Calculated properties

Crystal  Functional  Shortest Ti-N distance (adsorbate Ti, surface N) [Å]  Shortest Ti_ads–Ti_surf distance [Å]  Shortest Br-Ti distance (adsorbate Br, surface Ti) [Å]  Ti–Br bond length in the adsorbate [Å]  Ti–N bond length in the adsorbate [Å]  N–H bond length in the adsorbate [Å]
Ti(NH3)Br adsorbed on N/Ti-terminated TiN(100)  rev-vdW-DF2  1.90  2.74  2.86  2.48  2.22  1.03